Computed values

r2SCAN gives MgSb2O6 (space group P-31m, No. 162) a density of 5.75 g/cm³, an energy above competing phases of 72 meV/atom and a cohesive energy of 4.53 eV/atom. Experimentally, MgSb2O6 (bystromite, P42/mnm) has a density of 5.7 g/cm³. r2SCAN gives GaZnMn (space group I4mm, No. 107) a density of 7.23 g/cm³, an energy above competing phases of 90 meV/atom, a cohesive energy of 2.59 eV/atom and a states at Fermi level of 0.35 per eV per atom. r2SCAN gives AlSc2 (space group P63/mmc, No. 194) a density of 3.04 g/cm³, an energy above competing phases of -22 meV/atom, a cohesive energy of 4.26 eV/atom and a states at Fermi level of 0.90 per eV per atom. PBE predicts that CoVB (space group P-62m, No. 189) has a density of 7.02 g/cm³, an energy above competing phases of 30 meV/atom, a cohesive energy of 6.09 eV/atom and a states at Fermi level of 0.73 per eV per atom.